When monoclinic AlNaSi2S6 (space group Cc) (temperature: 300) is calculated with r²SCAN, the largest eigenvalue of κ_lat (r2SCAN, phonon BTE, T = 300 K) is 1.26 W m⁻¹ K⁻¹, the direction-averaged phonon thermal conductivity of the isotopically pure crystal at room temperature from the Boltzmann transport equation with r2SCAN is 0.90 W m⁻¹ K⁻¹, the 4ph scattering rate Γ_4ph normalised by the total rate for heat-carrying modes at room temperature (BTE with r2SCAN force constants) is 32 % and the phonon mean free path at 50% cumulative lattice thermal conductivity at room temperature (BTE, r2SCAN) is 2.8 nm.